First-principles data

TiIn in P4/mmm, on the lattice of TiAl | HSE | D(E) averaged from about 0.2 eV below to about 0.2 eV above E<sub>F</sub>: 0.437 states/eV per atom | Fermi velocity averaged over the Fermi surface: 5.882 10⁵ m/s
orthorhombic Ge<sub>2</sub>Sn<sub>4</sub>SiC in Amm2 | HSE | D(E) averaged from about 0.2 eV below to about 0.2 eV above E<sub>F</sub>: 0.092 states/eV per atom
Ag3Te in Pm-3m | HSE | D(E) averaged from about 0.2 eV below to about 0.2 eV above E<sub>F</sub>: 0.155 states/eV per atom | Fermi velocity averaged over the Fermi surface: 12.75 10⁵ m/s
tetragonal MgBaGe in P4/nmm | WC | D(E) averaged from about 0.2 eV below to about 0.2 eV above E<sub>F</sub>: 0.114 states/eV per atom
AuInAg2 in P4mm, on the lattice of AuInSn2 | r2SCAN+D3(BJ)-ATM | D(E) averaged from about 0.2 eV below to about 0.2 eV above E<sub>F</sub>: 0.334 states/eV per atom
cubic Cd<sub>2</sub>Ir in Fm-3m, on the lattice of IrIn2 | vdW-DF-C09 | D(E) averaged from about 0.2 eV below to about 0.2 eV above E<sub>F</sub>: 0.420 states/eV per atom | Fermi velocity averaged over the Fermi surface: 6.161 10⁵ m/s
cubic InTa<sub>3</sub> in Pm-3n, at 6 GPa | HSE | D(E) averaged from about 0.2 eV below to about 0.2 eV above E<sub>F</sub>: 1.164 states/eV per atom
Nb6RhGa in Pm-3 | GGA-PBEsol | D(E) averaged from about 0.2 eV below to about 0.2 eV above E<sub>F</sub>: 1.176 states/eV per atom | Hill-averaged shear modulus G<sub>H</sub>: 83.86 GPa | VRH Young's modulus: 220.3 GPa | single-crystal elastic constant C11: 348.6 GPa | single-crystal elastic constant C12: 121.5 GPa | single-crystal elastic constant C44: 68.34 GPa
hexagonal Cu<sub>2</sub>Si in P-62m | HSE | D(E) averaged from about 0.2 eV below to about 0.2 eV above E<sub>F</sub>: 0.173 states/eV per atom
orthorhombic AuPt<sub>2</sub> in Immm | HSE | D(E) averaged from about 0.2 eV below to about 0.2 eV above E<sub>F</sub>: 0.938 states/eV per atom | Fermi velocity averaged over the Fermi surface: 4.586 10⁵ m/s
Cd4SnSe5 in I4/mmm, +2% uniaxial strain along [110] | MS1 | D(E) averaged from about 0.2 eV below to about 0.2 eV above E<sub>F</sub>: 0.150 states/eV per atom
LaZnGa2 in R-3m | r²SCAN | D(E) averaged from about 0.2 eV below to about 0.2 eV above E<sub>F</sub>: 0.336 states/eV per atom | Fermi velocity averaged over the Fermi surface: 6.281 10⁵ m/s
CSi3 in P-6m2 | LDA | D(E) averaged from about 0.2 eV below to about 0.2 eV above E<sub>F</sub>: 0.237 states/eV per atom
orthorhombic Al<sub>4</sub>PdRu<sub>3</sub> in Pmmm | WC | D(E) averaged from about 0.2 eV below to about 0.2 eV above E<sub>F</sub>: 0.521 states/eV per atom
cubic AlCu<sub>4</sub>Ti in F-43m | LDA | D(E) averaged from about 0.2 eV below to about 0.2 eV above E<sub>F</sub>: 0.931 states/eV per atom
hexagonal Ni<sub>2</sub>P in P-62m | HISS | D(E) averaged from about 0.2 eV below to about 0.2 eV above E<sub>F</sub>: 0.335 states/eV per atom
orthorhombic TiZr<sub>2</sub>HfN<sub>4</sub> in Pmmm | LDA | D(E) averaged from about 0.2 eV below to about 0.2 eV above E<sub>F</sub>: 0.354 states/eV per atom
cubic Ti<sub>3</sub>MgC in Pm-3m | BLYP | D(E) averaged from about 0.2 eV below to about 0.2 eV above E<sub>F</sub>: 0.624 states/eV per atom
tetragonal AlTa in P4/nmm | LDA | D(E) averaged from about 0.2 eV below to about 0.2 eV above E<sub>F</sub>: 0.654 states/eV per atom | Fermi velocity averaged over the Fermi surface: 4.585 10⁵ m/s
trigonal WTaS<sub>3</sub>Te in P3m1 | LDA | D(E) averaged from about 0.2 eV below to about 0.2 eV above E<sub>F</sub>: 0.444 states/eV per atom
rhombohedral AuCuBa<sub>2</sub> in R3m, on the lattice of Ba2CuZn | r²SCAN | D(E) averaged from about 0.2 eV below to about 0.2 eV above E<sub>F</sub>: 0.677 states/eV per atom | Fermi velocity averaged over the Fermi surface: 3.505 10⁵ m/s | intraband plasma frequency ω<sub>p</sub> (isotropic average): 2.495 eV | Drude ħω_p (ab-plane component): 2.427 eV | Drude plasma energy ħω_p along the c axis: 2.625 eV | orientation-averaged ρλ product: 38.96 10⁻¹⁶ Ω m²
trigonal Mo<sub>3</sub>W<sub>2</sub>Ta<sub>4</sub> in P-3m1 | LDA | D(E) averaged from about 0.2 eV below to about 0.2 eV above E<sub>F</sub>: 0.527 states/eV per atom
rhombohedral ScLaS<sub>2</sub> in R-3m, on the lattice of LaYS2 | PBEsol+SOC | D(E) averaged from about 0.2 eV below to about 0.2 eV above E<sub>F</sub>: 0.614 states/eV per atom | Fermi velocity averaged over the Fermi surface: 5.086 10⁵ m/s
orthorhombic AlNi<sub>4</sub>Sc in Cmmm | GGA-PBEsol | D(E) averaged from about 0.2 eV below to about 0.2 eV above E<sub>F</sub>: 0.584 states/eV per atom | Hill-averaged shear modulus G<sub>H</sub>: 80.62 GPa | VRH Young's modulus: 207.9 GPa | VRH Poisson's ratio: 0.290 | longitudinal acoustic velocity (polycrystalline average): 6.425 km s⁻¹ | transverse wave speed c<sub>T</sub> in a polycrystalline solid: 3.496 km s⁻¹
cubic Ni<sub>6</sub>Y<sub>2</sub>B in Fm-3m | vdW-DF2 | D(E) averaged from about 0.2 eV below to about 0.2 eV above E<sub>F</sub>: 0.707 states/eV per atom
omega-Fe in P6/mmm | r2SCAN+rVV10 | D(E) averaged from about 0.2 eV below to about 0.2 eV above E<sub>F</sub>: 0.649 states/eV per atom | Fermi velocity averaged over the Fermi surface: 4.552 10⁵ m/s | spin polarization near E<sub>F</sub>: -59.70 % | maximum site-projected spin moment: 2.949 μ_B [experiment: Fe (γ, Fm-3m): ordered moment = 0.7 μB (for Fe, neutron diffraction)]
Ca2GaAl in Cmcm | r²SCAN | D(E) averaged from about 0.2 eV below to about 0.2 eV above E<sub>F</sub>: 0.574 states/eV per atom
TaWSe3S in Pm, +0.75% biaxial strain in the (001) plane | HSE06+D3(BJ) | D(E) averaged from about 0.2 eV below to about 0.2 eV above E<sub>F</sub>: 0.319 states/eV per atom | strain-induced change in total energy: 1.595 meV per atom | average in-plane stress (σ<sub>xx</sub> + σ<sub>yy</sub>)/2 (tensile > 0): 1.906 GPa
orthorhombic AlBAsSb in Pmm2, +4.5% uniaxial strain along [001] | HSE12 | D(E) averaged from about 0.2 eV below to about 0.2 eV above E<sub>F</sub>: 0.014 states/eV per atom
tetragonal ZnCoRe<sub>2</sub> in P4mm | HSEsol | D(E) averaged from about 0.2 eV below to about 0.2 eV above E<sub>F</sub>: 0.363 states/eV per atom | spin polarization near E<sub>F</sub>: 16.21 % | maximum site-projected spin moment: 1.937 μ_B
tetragonal Ga<sub>4</sub>V<sub>2</sub>Zr in I4/mmm | r2SCAN+SOC | D(E) averaged from about 0.2 eV below to about 0.2 eV above E<sub>F</sub>: 0.332 states/eV per atom
tetragonal Ni<sub>2</sub>Ta<sub>3</sub> in I4/mmm | GGA-PBEsol | D(E) averaged from about 0.2 eV below to about 0.2 eV above E<sub>F</sub>: 0.755 states/eV per atom | Hill-averaged shear modulus G<sub>H</sub>: 62.94 GPa | VRH Young's modulus: 172.5 GPa | single-crystal elastic constant C11: 264.6 GPa | single-crystal elastic constant C12: 229.8 GPa | single-crystal elastic constant C13: 179.1 GPa